DFT results

crystal  symmetry  method  hyperbolic bandwidth [eV]  metric chroma (C*)  lightness in CIE L*a*b* colour space  a*  b* value  lowest plasma energy E_p over electric-field directions [eV]
La3Pd7Ge4  Immm  DFT (r2SCAN)  0.00  2  74  2  1  1.99